With DFT-r2SCAN, we obtain for Pd3Ir [I4/mmm] an electrons per atom (filled shells, Ir 5d) of 7.9, a band centre from the Fermi level (filled shells, Ir 5d) of -2.79 eV, an electrons per atom (filled shells, Pd 4d) of 9.2 and a band centre from the Fermi level (filled shells, Pd 4d) of -3.14 eV.